1. gas-phase dissociative electron attachment e⁻ + Mo(NMe2) → Mo⁻ + NMe2: PBE0-D3(BJ)//ωB97X-D3(BJ) (remark: not checked against measurements) thermochemical threshold Eth(0 K) 1.76 eV
2. gas-phase dissociative ionization e⁻ + (SiMeCl2)2 → CH3SiClSiCl2CH3⁺ (rearranged) + Cl + 2 e⁻, parent molecule: 1,1,2,2-tetrachloro-1,2-dimethyldisilane: PBE0-D3(BJ)//ωB97X-D3(BJ) (remark: not checked against measurements) thermochemical threshold Eth(0 K) 11.43 eV
3. the gas-phase dissociative electron attachment e⁻ + TiF3 → TiF2⁻ + F: PBE0-D3(BJ)//ωB97X-D3(BJ) (remark: not checked against measurements) thermochemical threshold Eth(0 K) 5.37 eV
4. gas-phase electron-impact dissociative ionization TeO2F2 + e⁻ → TeO2F⁺ (rearranged) + F + 2e⁻: B2GP-PLYP-D3(BJ)//ωB97X-D3(BJ) (remark: not checked against measurements) thermochemical threshold Eth(0 K) 13.40 eV
5. the gas-phase dissociative ionization e⁻ + AsH(CF3) → As(CF3) + H⁺ + 2 e⁻: B2GP-PLYP-D3(BJ)//ωB97X-D3(BJ) (remark: not checked against measurements) thermochemical threshold Eth(0 K) 16.44 eV
6. gas-phase DI process e⁻ + BCl3(PH3) → 2e⁻ + BCl3⁺ + PH3: CCSD(T)//ωB97X-D3(BJ) (remark: not checked against measurements) thermochemical threshold Eth(0 K) 11.75 eV
7. gas-phase DEA reaction WF2(NH2) + e⁻ → WF(NH2) + F⁻: PBE0-D3(BJ)//ωB97X-D3(BJ) (remark: not checked against measurements; a ground state's spin is unsure) thermochemical threshold Eth(0 K) 2.54 eV
8. the gas-phase dissociative electron attachment e⁻ + nBuSH → CH2CH2SH⁻ (as loosely held pieces) + C2H5, parent molecule: 1-butanethiol: r²SCAN-D4//ωB97X-D3(BJ) (remark: not checked against measurements) thermochemical threshold Eth(0 K) 1.48 eV
9. the gas-phase dissociative ionization e⁻ + BMe2(OAc) → BMe(OAc)⁺ + CH3 + 2 e⁻: ωB97M-V//ωB97X-D3(BJ) (remark: not checked against measurements) thermochemical threshold Eth(0 K) 9.93 eV
10. gas-phase electron-impact dissociative ionization BiF5 + e⁻ → F⁺ + BiF4 + 2e⁻: CCSD(T)//ωB97X-D3(BJ) (remark: not checked against measurements) thermochemical threshold Eth(0 K) 20.28 eV
11. gas-phase dipolar dissociation e⁻ + NiI → Ni⁺ + I⁻ + e⁻: r²SCAN-D4//ωB97X-D3(BJ) (remark: not checked against measurements) thermochemical threshold Eth(0 K) 8.09 eV
12. gas-phase dipolar dissociation e⁻ + Pt(CO)3(NH3) → Pt(CO)3⁻ + NH3⁺ + e⁻: ωB97M-V//ωB97X-D3(BJ) (remark: not checked against measurements) thermochemical threshold Eth(0 K) 9.20 eV
13. gas-phase dissociative electron attachment e⁻ + Zr(OMe)4 → Zr(OMe)3⁻ + OCH3: PBE0-D3(BJ)//ωB97X-D3(BJ) (remark: not checked against measurements) thermochemical threshold Eth(0 K) 4.44 eV
14. gas-phase ion-pair formation e⁻ + iBu → CH3CH(CH)CH3⁺ (rearranged) + H⁻ + e⁻, parent molecule: isobutyl radical: PBE0-D3(BJ)//ωB97X-D3(BJ) (remark: not checked against measurements) thermochemical threshold Eth(0 K) 9.50 eV
15. gas-phase dissociative electron attachment e⁻ + SiCl3(StBu) → SiCl3 + StBu⁻: PBE0-D3(BJ)//ωB97X-D3(BJ) (remark: not checked against measurements) thermochemical threshold Eth(0 K) 1.71 eV
16. gas-phase ion-pair formation e⁻ + EtPO3H2 → CH3CH2P(O)OH⁺ + OH⁻ + e⁻, parent molecule: ethylphosphonic acid: ωB97M-V//ωB97X-D3(BJ) (remark: not checked against measurements) thermochemical threshold Eth(0 K) 10.70 eV